VCo3 (space group R-3m), (0001) surface, 13.9 Å film; r2SCAN (remark: doubtful); DOS within ~0.2 eV of E_F 0.629 states/eV per atom; spin polarisation in the vicinity of the Fermi level -75.03 %; highest spin magnetic moment among all atomic sites 1.750 μB
rhombohedral Sr₄In₂Ga (space group R3̄m, rhombohedral), (101̄1) slab, slab thickness = 9.5 Å; PBEsol; DOS within ~0.2 eV of E_F 1.180 states/eV per atom
monoclinic AlBiS₂ (space group P2/c, monoclinic), (0 0 1) slab, slab thickness = 11.8 Å; PBEsol; DOS within ~0.2 eV of E_F 0.153 states/eV per atom
tetragonal Sc₂FeAl₄Ge₂ (space group I4/mmm, tetragonal), (1 0 0) slab, slab thickness = 6.0 Å; PBEsol; DOS within ~0.2 eV of E_F 0.655 states/eV per atom
orthorhombic Ca₆AgGa₅ (space group Cmmm, orthorhombic), (0 1 0) slab, slab thickness = 15.3 Å; r2SCAN (remark: doubtful: the cells may differ in a second way, such as a distortion that only some of them made, so their differences needn't come from the stated change); DOS within ~0.2 eV of E_F 0.444 states/eV per atom
monoclinic Y₃Au₄Ga₂ (space group C2/m, monoclinic); HISS+SOC; DOS within ~0.2 eV of E_F 0.381 states/eV per atom
orthorhombic BaPd₂Al₅ (space group Immm, orthorhombic), (0 1 0) slab, slab thickness = 11.0 Å; r²SCAN+rVV10; DOS within ~0.2 eV of E_F 0.424 states/eV per atom
WCo3Al2 (space group P4/mmm), (110) surface, 7.7 Å film; LDA; DOS within ~0.2 eV of E_F 0.860 states/eV per atom
monoclinic Mg₂Ga₂Al₃ (space group C2/m, monoclinic), (1 0 0) slab, slab thickness = 14.2 Å; HSE06; DOS within ~0.2 eV of E_F 0.308 states/eV per atom
tetragonal Ta₄FeZn (space group P4/mcc, tetragonal), (1 0 1) slab, slab thickness = 5.8 Å; HSE06; DOS within ~0.2 eV of E_F 0.714 states/eV per atom
trigonal Mo₂CoNi₂Si₄ (space group P3̄m1, trigonal), (112̄0) slab, slab thickness = 7.5 Å; PBEsol; DOS within ~0.2 eV of E_F 0.932 states/eV per atom
Mg₂Pd₂Ga₃, slab model of the (001) surface, about 12 Å thick, orientation given in the ordered crystal's axes, with zinc in place of the outermost gallium; PBEsol (remark: doubtful); DOS within ~0.2 eV of E_F 0.339 states/eV per atom
IrCo₂Al, slab model of the (110) surface, thickness of about 7 Å, with substitution of the outermost Al by Ga; PBEsol; DOS within ~0.2 eV of E_F 1.316 states/eV per atom; spin polarisation in the vicinity of the Fermi level -13.97 %; highest spin magnetic moment among all atomic sites 0.694 μB
Pd4Te (space group P-421c), (110) surface, 15.2 Å film; r²SCAN+SOC; DOS within ~0.2 eV of E_F 0.731 states/eV per atom
tetragonal Mn₃Ni (space group I4/mmm, tetragonal), (1 0 0) slab, slab thickness = 5.2 Å; PBEsol (remark: doubtful); DOS within ~0.2 eV of E_F 1.175 states/eV per atom; spin polarisation in the vicinity of the Fermi level -15.62 %; highest spin magnetic moment among all atomic sites 2.722 μB
tetragonal U₂Ru₂Sn (space group P4/mbm, tetragonal), (1 0 0) slab, slab thickness = 3.7 Å; PBEsol; DOS within ~0.2 eV of E_F 3.237 states/eV per atom
tetragonal Cs₂TcBr₄I₂ (space group I4/mmm, tetragonal), (1 0 0) slab, slab thickness = 3.9 Å; r2SCAN (remark: doubtful: the average over energy may be far from the value at the Fermi level itself, and can even change the other way); DOS within ~0.2 eV of E_F 1.830 states/eV per atom
stannite Cu₂FeSnS₄, (1 0 0) slab, slab thickness = 8.1 Å; r2SCAN (remark: not the ground state); DOS within ~0.2 eV of E_F 0.365 states/eV per atom; spin polarisation in the vicinity of the Fermi level 47.16 %; highest spin magnetic moment among all atomic sites 3.498 μB
CaScPt2Al (space group I-4m2), (100) surface, 12.5 Å film; r²SCAN+SOC; DOS within ~0.2 eV of E_F 0.517 states/eV per atom
rhombohedral BaIr (space group R3̄m, rhombohedral), (112̄0) slab, slab thickness = 4.4 Å; r2SCAN; DOS within ~0.2 eV of E_F 0.464 states/eV per atom; highest spin magnetic moment among all atomic sites 0.000 μB
rhombohedral NaCd₄As₃ (space group R3̄m, rhombohedral), (112̄0) slab, slab thickness = 11.1 Å; r²SCAN+D3(BJ); DOS within ~0.2 eV of E_F 0.053 states/eV per atom
orthorhombic Au₂Zn₂Al (space group Cmc2₁, orthorhombic); HSE12; DOS within ~0.2 eV of E_F 0.169 states/eV per atom
SrPdAl3 (space group I4mm); PBEsol; DOS within ~0.2 eV of E_F 0.461 states/eV per atom; Voigt–Reuss–Hill shear modulus 37.20 GPa; E_VRH 95.61 GPa; elastic tensor component C11 125.7 GPa; elastic tensor component C12 29.29 GPa; elastic tensor component C13 60.49 GPa
tetragonal RuRh₄ (space group I4/m, tetragonal), (0 0 1) slab, slab thickness = 3.8 Å; rVV10; DOS within ~0.2 eV of E_F 2.126 states/eV per atom
Au5Ag2 (space group C2/c), (110) surface, 9.3 Å film; r2SCAN; DOS within ~0.2 eV of E_F 0.282 states/eV per atom
tetragonal Nb₈Au (space group I4/mmm, tetragonal), (1 0 0) slab, slab thickness = 14.5 Å; r2SCAN; DOS within ~0.2 eV of E_F 1.061 states/eV per atom
PdNi3 (space group P4/mmm), (110) surface, 5.5 Å film; r2SCAN; DOS within ~0.2 eV of E_F 1.247 states/eV per atom; spin polarisation in the vicinity of the Fermi level -78.12 %; highest spin magnetic moment among all atomic sites 0.893 μB
ScCoC₂, slab model of the (100) surface, thickness: approx. 12 Å; HSE06; DOS within ~0.2 eV of E_F 0.124 states/eV per atom
orthorhombic BaAuSn (space group Imm2, orthorhombic); PBEsol; DOS within ~0.2 eV of E_F 0.389 states/eV per atom; Voigt–Reuss–Hill shear modulus 26.34 GPa; E_VRH 67.23 GPa; Poisson's ratio ν_H in the Hill approximation 0.276; isotropic aggregate V_P 3.086 km s⁻¹; polycrystalline transverse sound velocity 1.716 km s⁻¹
tetragonal Ba₈La (space group I4/mmm, tetragonal), (1 0 0) slab, slab thickness = 19.0 Å; r2SCAN; DOS within ~0.2 eV of E_F 1.947 states/eV per atom
tetragonal TiTa₂Mo₃ (space group P4/mmm, tetragonal), (1 1 0) slab, slab thickness = 6.7 Å; PBEsol; DOS within ~0.2 eV of E_F 1.064 states/eV per atom
Hf3RhPd2Al3 (space group P-62m); r²SCAN+D3(BJ)-ATM; DOS within ~0.2 eV of E_F 0.510 states/eV per atom